clean anatase TiO2(101), C atom (in C2H6N; bonded to 3 H and N; one of 2 alike) of the adsorbed product of the step Ta(NMe2)5 → Ta(NMe2)4* + NMe2*, 0.86 nm⁻² coverage; PBEsol ΔSCF on r²SCAN+rVV10 geometries (remark: its lab check passed, but had no case like this; the product may have lower forms); binding energy Eb of the carbon 1s level with respect to the vacuum level of the surface without adsorbates (calibrated to one measured line): 290.61 eV
hydroxylated (-111) surface of monoclinic HfO2 with 2.3 terminal and 2.3 bridging OH groups per nm², C atom (bonded to 3 H and N; one of 2 alike) of intact adsorbed SiH3(NMe2), 0.76 nm⁻² coverage; HSE06 ΔSCF on r²SCAN+rVV10 geometries (remark: its lab check passed, but had no case like this); binding energy Eb of the carbon 1s level with respect to the vacuum level of the surface without adsorbates (calibrated to one measured line): 289.92 eV
(101) surface of α-cristobalite SiO2 with OCH3 at a coverage of 4.9 nm⁻², surface C atom (bonded to 2 H and O, and to O of the adsorbate; 0.1 Å below the adsorbate-free surface's top heavy atom) beside reacted O2 (turned into HO2 (with H from the slab, on C)), 0.61 nm⁻² coverage; HSE06 ΔSCF on r²SCAN+rVV10 geometries (remark: its lab check passed, but had no case like this; other products may be lower); binding energy Eb of the carbon 1s level with respect to the vacuum level of the surface without adsorbates (calibrated to one measured line): 292.84 eV
clean β-Si3N4(0001) surface, C atom (bonded to H and 2 C, and to N of the surface) of intact adsorbed Ru(EtCp)2, 0.67 nm⁻² coverage; r²SCAN ΔSCF on r²SCAN+rVV10 geometries (remark: its lab check passed, but had no case like this; the surface is metastable, as it has a lower form; partly dissociated, with a bond stretched by over 18%); binding energy Eb of the carbon 1s level with respect to the vacuum level of the surface without adsorbates (calibrated to one measured line): 291.26 eV
bare amorphous Al2O3, C atom (in C2H5Zn; bonded to 3 H and C) of reacted ZnEt2 (split into C2H5Zn (on O) and C2H5 (on Al)), coverage 0.90 per nm²; HSE06 ΔSCF on r²SCAN+rVV10 geometries (remark: its lab check passed, but had no case like this; one small patch, and a learned potential made the glass; other products may be lower); binding energy Eb of the carbon 1s level with respect to the vacuum level of the surface without adsorbates (calibrated to one measured line): 290.14 eV